First-principles data

Within r2SCAN, the (010) face of ordered Mg0.5Zn0.5Se (Pna21, #33) (film thickness 8.2 Å) is found to have an E_vac − E_CBM of 3.27 eV.
The (101) face of Bi2CaF8 (I4/mmm, #139) (film thickness 10.0 Å) was studied in r2SCAN+SOC, where its E_vac − E_CBM equals 3.69 eV.
As measured, ZnSe (F-43m) has an electron affinity of 4.09 eV (300 K). Within HSE06, the (100) surface of ZnSe (P42/mnm) (10.3 Å film) is found to have an E_vac − E_CBM of 3.49 eV.
The (11-20) surface of In4PAsSb2 (P3m1) (11.0 Å film) was studied in r2SCAN+rVV10, where its E_vac − E_CBM equals 4.03 eV.
The (11-20) face of TlLaSeTe (R3m, #160) (film thickness 8.9 Å) was studied in PBEsol, where its E_vac − E_CBM equals 2.91 eV.
Within LDA, a 2D sheet of AsSe2 (C2/m, #12) (5-layer) is found to have an E_vac − E_CBM of 4.46 eV.
The (11-20) face of Pb3Mg2S4Se (R-3m, #166) (film thickness 4.0 Å) was studied in HSEsol, where its E_vac − E_CBM equals 2.70 eV.
Within HSE06, a 2D sheet of Sn2ZrSe6 is found to have an E_vac − E_CBM of 5.63 eV.
A thin film exposing the (110) face of ordered Mg0.5Zn0.5Te (around 11 angstroms thick, outermost tellurium swapped out for selenium) was studied in HISS, where its E_vac − E_CBM equals 3.36 eV.
Within r2SCAN+SOC, the (110) face of Cd2OS (Cmc21, #36) (film thickness 3.5 Å) is found to have an E_vac − E_CBM of 3.84 eV.
A sheet of WMoS3Se was studied in TM (remark: doubtful), where its E_vac − E_CBM equals 3.90 eV.
A 2D sheet of NbS2Br2 (C2/m, #12) (2-layer) was studied in MVS, where its E_vac − E_CBM equals 4.09 eV.
The (010) surface of ScGaN2 (Cm) (6.7 Å film) was studied in PBEsol, where its E_vac − E_CBM equals 2.55 eV.
The (001) face of Pd3K2Te4 (Fmmm, #69) (film thickness 13.5 Å) was studied in mTASK, where its E_vac − E_CBM equals 2.18 eV.
The (001) face of ZrP2O7 (Pnnm, #58) (film thickness 10.9 Å) was studied in r2SCAN+rVV10, where its E_vac − E_CBM equals 5.16 eV.
A 2D sheet of Pb2BaC2O6F2 (R-3m, #166) (2-layer) was studied in rVV10, where its E_vac − E_CBM equals 1.58 eV.
The (110) face of AgYSrSSe2 (Cmcm, #63) (film thickness 3.9 Å) was studied in HSE03, where its E_vac − E_CBM equals 3.26 eV.
Within HSE06@PBE, the (110) face of LaSO (Cmce, #64) (film thickness 10.7 Å) is found to have an E_vac − E_CBM of 1.33 eV.
The (010) surface of Cd2STe (Pmc21) (22.5 Å film) was studied in HISS+SOC, where its E_vac − E_CBM equals 4.18 eV.
The (11-20) surface of InGa4AsSb4 (R3m) (6.5 Å film) was studied in r2SCAN, where its E_vac − E_CBM equals 4.54 eV.
A 2D sheet of Ga2In6TeSe7 was studied in r2SCAN+D3(BJ) (remark: doubtful), where its E_vac − E_CBM equals 4.04 eV.
The (11-20) surface of KBaSb (P63/mmc) (11.9 Å film) was studied in rMGGAC, where its E_vac − E_CBM equals 1.76 eV.
A (11-20) film of MgZn3Te4 (about 11 Å thick, with S for the outermost Te) was studied in HSE06, where its E_vac − E_CBM equals 2.94 eV.
The (11-20) face of ZnK4Sb2 (R-3m, #166) (film thickness 11.9 Å) was studied in r2SCAN+rVV10, where its E_vac − E_CBM equals 2.12 eV.
Within r2SCAN, the (110) face of beta-Ni2P2O7 (film thickness 9.9 Å) (remark: not the ground state) is found to have an E_vac − E_CBM of 5.02 eV.
The (110) surface of SrV2O6 (C2/m) (6.7 Å film) was studied in PBEsol, where its E_vac − E_CBM equals 4.11 eV.
Within HSE06, the (010) surface of Y4CuIn (P21/m) (3.5 Å film) is found to have an E_vac − E_CBM of 2.72 eV.
The (001) surface of Li2SnF6 (P42/mnm) (18.4 Å film) was studied in MS-PBEl, where its E_vac − E_CBM equals 2.75 eV.
A thin film exposing the (100) face of GaInYN3 (around 11 Å in thickness, indices relative to the ordered structure's axes) was studied in AM05, where its E_vac − E_CBM equals 4.22 eV.
The (110) face of ordered ZnSe0.5Te0.5 (I-42d, #122) (film thickness 18.6 Å) was studied in r2SCAN, where its E_vac − E_CBM equals 3.62 eV.
The (010) face of LuSeO3Cl (Pnma, #62) (film thickness 10.2 Å) was studied in r2SCAN, where its E_vac − E_CBM equals 2.93 eV.
The (11-20) face of WAl2O6 (P-31m, #162) (film thickness 4.8 Å) was studied in r2SCAN, where its E_vac − E_CBM equals 4.38 eV.